Computed values

CaCo₃V₄O₁₂ (space group R3̄) was studied in r2SCAN+U (remark: the magnetic order is undecided), where its largest local moment equals 2.54 μ_B, its magnetization equals 0.41 T and its E(lowest non-FM order) − E(FM) equals -6 meV per magnetic atom.